Computed values

tetragonal FeCoGa2 in P4/mmm, No. 123 was studied in DFT-r2SCAN, where its highest magnetic moment on any atom equals 2.29 μ_B, its μ0M equals 0.00 T and its modulus of the electron spin polarization P(EF) equals 0.00 %.